aqueous HF + H<sub>3</sub>O⁺ etch step on an oxidized Sn nitride surface (cluster Sn(OH)<sub>3</sub>-NHSn(OH)<sub>3</sub>, Sn-N bond broken), 3 further explicit waters, etchant at 1 mol/L, its parts already together, a path on which the metal first binds the new group by ωB97M-V/C-PCM//B3LYP-D4 (remark: this method missed its lab check; the metal has fewer neighbors than in many solids, so may react far more easily than its film; the metal may hold too few waters; ωB97M-V's barriers on metals are below measured ones; forms with a further bridge, which can be much lower, were left out) => log10 of the per-bond transition state theory rate in s⁻¹ at 25 °C with 1 M preformed etchant complex -1.6
the aqueous cleavage of the Si-C bond of SiF3-C6H5 (a cluster model of a low-k film, as made or after a plasma) by HF, 3 further explicit waters, etchant at 1 mol/L, associative path by ωB97M-V/C-PCM//B3LYP-D4 (remark: this method missed its lab check; the change with temperature is unreliable) => log10 k (Eyring, per bond, k in s⁻¹, 80 °C, 1 M etchant) -6.4
aqueous cleavage of the B-O bond of BF2-OSi(OH)3 (a cluster model of borosilicate glass) by F⁻ with NH4⁺, 3 further explicit waters, etchant at 1 mol/L, its parts already together, associative path by PBE0-D3(BJ)/SMD//B3LYP-D4 (remark: this method missed its lab check; the change with temperature is unreliable) => log10 of the per-bond transition state theory rate in s⁻¹ at 80 °C with 1 M preformed etchant complex -2.5
reaction in water in which HO<sub>2</sub>⁻ retains its O–O bond while cleaving the Mo–O bond of a MoO<sub>2</sub>(OH)-OMoO<sub>2</sub>OH cluster used to model MoO<sub>3</sub>, 3 further explicit waters, etchant at 1 mol/L, a path on which the metal first binds the new group by LC-ωPBE-D3(BJ)/SMD//B3LYP-D4 (remark: this method missed its lab check; the change with temperature is unreliable; the metal has fewer neighbors than in many solids, so may react far more easily than its film; the metal may hold too few waters; ωB97M-V's barriers on metals are below measured ones; forms with a further bridge, which can be much lower, were left out) => log10 k (Eyring, per bond, k in s⁻¹, 80 °C, 1 M etchant) 4.7